Am4AsP3 [Pm-3m] / PBEsol / magnetic moment 3.0 μB per atom
hexagonal Ta4Fe3 [P6/mmm] / MACE-MPA-0 (machine-learned potential) / elastic stiffness constant C44 69.82 GPa / Poisson's ratio (Voigt–Reuss–Hill average) 0.326 / isotropic aggregate VP 4.706 km s⁻¹ / aggregate shear-wave velocity VS 2.390 km s⁻¹ / elastic-constant Debye temperature TD 323.5 K
tetragonal Na2ScRuO6 [P4/mmm], P4/mmm-type order, 67% pairs of dissimilar atoms / PBEsol (remark: doubtful) / volume per atom 12 Å³/atom
trigonal Hf3GeSn2 [P3m1] / r2SCAN / calculated bandgap 0.0 eV
Ta5Hf3 [P4/mmm] / PET-OMAD-S (machine-learned potential) / formation enthalpy 0.1 eV/atom
trigonal Fe3Co4Ga2 [P-3m1] / SevenNet-l3i5 (machine-learned potential) / lowest zone-center optical phonon frequency (negative if imaginary) 80.55 cm⁻¹
tetragonal Pd6AuPt [P4/mmm] / SOGGA / volume per atom 15 Å³/atom
rhombohedral Ru3IrGa4 [R-3m] / SevenNet-l3i5 (machine-learned potential) (remark: without LO-TO splitting) / highest Γ-point phonon frequency 200 cm⁻¹
tetragonal Ba3Tl2O6 [I4/mmm] / LDA (remark: doubtful: it includes the strain energy of another functional's geometry) / formation enthalpy -2.2 eV/atom
orthorhombic In2AlAs3 [Cmcm] / r2SCAN / formation enthalpy -0.2 eV/atom
orthorhombic CsRb3P2I10 [Pmm2] / HSE06 / calculated min. direct gap 2.708 eV / Hill shear modulus 4.33 GPa / isotropic Young's modulus in the Voigt–Reuss–Hill (VRH) scheme 11.01 GPa / Poisson's ratio (Voigt–Reuss–Hill average) 0.271 / isotropic aggregate VP 1.907 km s⁻¹ / aggregate shear-wave velocity VS 1.068 km s⁻¹
hexagonal V4Ni3 [P6/mmm] / BEEF-vdW / volume per atom 12 Å³/atom